Computed values

According to r2SCAN+rVV10, the band of the bend of OH bonded to Si (mixed with the Si-O stretch of OH bonded to Si; the lower in wavenumber of 2 such; one mode per cell) at the reacting site after the step O-Hf(C5H5)(OH)2* + H2O → O-Hf(OH)3* + CpH (earlier: HfCp(NMe2)3 binds at O-H and loses NMe2 as HNMe2, then H2O replaces the grafted group's NMe2 with OH, releasing HNMe2 (twice)) on SiO2(101) (α-cristobalite, 4.9 single silanols/nm²) (lateral cell size 1.6 nm²) (remark: such values missed their lab check in r2SCAN+rVV10; the product may have lower forms) has a vibrational frequency in the harmonic approximation of 987 1/cm.

At the CCSD(T)//ωB97X-D3(BJ) level, the SnF4⁻ + CO channel of dissociative attachment to SnF4(CO) in the gas phase (remark: not checked against measurements) shows a 0 K thermochemical threshold energy of -2.10 eV.

At the optB88-vdW//rev-vdW-DF2 level, the reaction AlH3(N(CH3)3)* → AlH3* + N(CH3)3* on Al-terminated Al3Ta(110) precovered with 7.2 Br per nm² (simulation cell of 1.4 nm² in the surface plane) (remark: the same calculation in rev-vdW-DF2 missed its lab check on clean surfaces' barriers; the surface itself rearranges; the layer has a lower arrangement that the search missed; may include a further rebuilding of the surface; the saddle is mainly another motion than the bond's breaking) shows an energy barrier for the surface reaction from the adsorbed initial state of 0.84 eV.

According to r2SCAN+rVV10, the etch step (*NH)2(*O)Si(OH) + HF(g) + NH3(g) → (*NH)2SiF(OH) + *OH + NH3(g) (HF breaking the Si-O back bond, with NH3 as the proton's relay) on Si2N2O (amorphous, surface groups per nm²: 1.7 NH2, 3.4 OH, 3.4 NH) (cleavage of the 1.66 Å bond of the Si initially coordinated by O at 1.62 and 1.66 Å and N at 1.70 and 1.73 Å, cell area 1.18 nm²) (remark: its edge-sharing tetrahedra may be unusually reactive; one patch of a glass that a learned potential made; one site of one small amorphous model; the surface is metastable, as it has a lower form) has a zero-point energy correction to the reaction energy from separated reactants to separated products of 0.09 eV.

At the optB88-vdW//rev-vdW-DF2 level, the reaction Pt(MeCp)(CH3)3(g) + 10 H2(g) → Pt(s) + 9 CH4(g) (remark: this method missed its lab check, putting depositions too far uphill) shows a ΔE_elec of reaction of -9.74 eV, a free energy of reaction, ΔG_r, at 200 °C and a partial pressure of 1 bar for each gas of -7.42 eV, a free energy of reaction, ΔG_r, at 300 °C and a partial pressure of 1 bar for each gas of -7.23 eV and a free energy of reaction, ΔG_r, at 400 °C and a partial pressure of 1 bar for each gas of -7.01 eV.

According to ωB97M-V//ωB97X-D3(BJ), the insertion reaction TaBr5 + SiHCl → Ta(SiHBrCl)Br4 in the gas phase (remark: this method missed its lab check on transition metals' reaction enthalpies; the bond is only partly broken in the product) has an enthalpy change of the reaction at 298 K of -175.2 kJ mol⁻¹, a Gibbs free energy of reaction at 100 °C and 1 bar of -111.9 kJ mol⁻¹, a Gibbs free energy of reaction at 200 °C and 1 bar of -94.3 kJ mol⁻¹, a Gibbs free energy of reaction at 300 °C and 1 bar of -76.7 kJ mol⁻¹ and a Gibbs free energy of reaction at 400 °C and 1 bar of -59.1 kJ mol⁻¹.

According to optB88-vdW//rev-vdW-DF2, the reaction SiCH3* → CH3* + Si* on Si-terminated TaSi2(10-12) precovered with 11.8 Si per nm² (simulation cell of 1.53 nm² in the surface plane) (remark: the same calculation in rev-vdW-DF2 missed its lab check on clean surfaces' barriers; the surface itself rearranges; the barrier may be too high, as the path starts above the reactants' lowest state) has an energy barrier for the surface reaction from the adsorbed initial state of 1.78 eV and a reverse reaction barrier with respect to separately adsorbed products of 2.30 eV.

At the r2SCAN+rVV10 level, the band of the antisymmetric C-H stretch of CH3 bonded to Al and Ru (one mode per cell) at the reacting site after the step AlMe3 → AlMe2* + Me* on Ru(0001) with 0.25 ML of O in hcp hollows, (2×2) (lateral cell size 1.0 nm²) (remark: the product may have lower forms) shows a mean bond length ⟨r⟩ of the stretching bonds of 1.098 Å and a k_∥ (Cartesian, interatomic, along the bond) of 29.4 eV/Å².

According to DD-PBE0 on HSE06 geometries, a vanadium-for-Si substitution complexed with a vacant C site in 4H-SiC (4H polytype, charge +2, spin 1/2, on the hexagonal site of C and the quasi-cubic site of Si, about Cs symmetry, nucleus: Si with 4 C at 1.88 to 1.90 Å, 3.23 Å from the atom with the most spin, mean of 2 alike) (remark: the isotropic part lacks core polarization) has a ²⁹Si isotropic hyperfine coupling constant of -12.4 MHz and an anisotropic part b of the silicon-29 hyperfine interaction (where A∥ = a + 2b) of -0.90 MHz.

According to r2SCAN with half a core hole, an O atom (of a hydroxyl; neighbours Zn at 2.02 Å (which has 4 O), In at 2.15 Å (6 O), In at 2.46 Å (6 O); H at 0.969 Å; 0.97 Å from the defect) at interstitial H (charge +1; as a hydroxyl; nearest metals Zn at 2.4 Å, In at 2.6 Å, In at 2.7 Å, In at 2.8 Å and In at 2.8 Å) in InGaZnO4 quenched into the amorphous state at 3 K ps⁻¹ (remark: such values missed their lab check; a learned potential made the glass) has an O K-edge XAS onset shift vs. the same atom in the defect-free structure of 2.14 eV and an O K-edge XAS centroid shift vs. the same atom in the defect-free structure of 1.67 eV.

According to HSE06, an O vacancy close to the o-Hf0.5Zr0.5O2(100)/a-Al2O3 heterointerface (2.1 Å into the orthorhombic Hf0.5Zr0.5O2 from interface 1, total charge +1, reaction: H in the O vacancy → the vacancy + H on a nearby anion) (remark: one path at one site in one model; the end is hardly a minimum; not checked against measurements) has a reverse reaction barrier of 0.03 eV and a reaction energy ΔE_r (E_FS − E_IS) of 2.90 eV.

According to DD-r2SCAN, a N-for-O substitution (N_O) in rutile GeO2 (spin-polarized, total moment 0 μB at charge state +3 and 1 μB at charge state +2) (remark: it has rearranged away from the named sites; one charge is never the lowest (negative U); the same atoms are lower as another defect; a lower electronic state was found; one vibration describes it poorly; the carrier changes its orbital on the way; such barriers missed their lab check, and real ones can be far lower) has a classical hole trapping barrier from configuration-coordinate potential energy curves, defect charge +2 before capture of 0.47 eV.

At the G0W0@ωB97X-D3(BJ)//ωB97X-D3(BJ) level, gaseous NiH(acac) (name: (acetylacetonato)hydridonickel) (remark: not checked against measurements) shows a binding energy of occupied level 1, counted from the highest, with levels of like energy grouped of 9.0 eV, a binding energy of occupied level 2, counted from the highest, with levels of like energy grouped of 9.1 eV, a binding energy of occupied level 3, counted from the highest, with levels of like energy grouped of 9.7 eV, a binding energy of occupied level 4, counted from the highest, with levels of like energy grouped of 9.7 eV, a binding energy of occupied level 5, counted from the highest, with levels of like energy grouped of 10.1 eV and a binding energy of occupied level 6, counted from the highest, with levels of like energy grouped of 10.2 eV.

At the CCSD(T)//ωB97X-D3(BJ) level, gaseous ZrF4(PH3) (name: tetrafluoro(phosphine)zirconium) (remark: not checked against measurements) shows an ionization energy without geometry relaxation of 11.72 eV, an adiabatic ionization potential (cation consists of loosely bound fragments) of 9.76 eV, an adiabatic electron affinity (anion is a weakly bound complex of fragments) of 0.33 eV and an anion VDE (anion is a weakly bound complex of fragments) of 2.03 eV.

According to r2SCAN+rVV10, the band of the bend of SiH bonded to three Si (8 modes per cell) at the reacting site after the step Si-H* + MoOCl4 → Si-MoOCl3* + HCl on H–Si(100)(2×1) with one Si–H bond per dimer atom (lateral cell size 1.2 nm²) (remark: not checked against measurements; the product may have lower forms) has an absolute IR intensity A per cell (E-field perpendicular to the surface) of 0.5 km/mol.

According to harmonic transition-state theory on optB88-vdW//rev-vdW-DF2, HCOOH* → HCO* + OH* on CH2CHCH2-precovered Mo(321) (2.7 CH2CHCH2/nm²) (simulation cell of 1.11 nm² in the surface plane) (remark: the same calculation in rev-vdW-DF2 missed its lab check on clean surfaces' barriers) has a log10 k_f(200 °C) in s⁻¹ of 10.6, a log10 k_f(300 °C) in s⁻¹ of 11.0, a log10 k_f(400 °C) in s⁻¹ of 11.3 and a log₁₀(k_−1/s⁻¹), reverse step, per site with θ = 1 for each reacting adsorbate, T = 300 °C of -1.9.